DFT results

[PET-MAD-S 1.6 (machine-learned potential)] Nb2Ti3N5 (R-3m): lowest optical phonon frequency at Γ (imaginary shown as negative) = 107.6 cm⁻¹
[DFT-PBEsol] InGaN2 (P-4m2): Debye temperature (elastic) = 468.5 K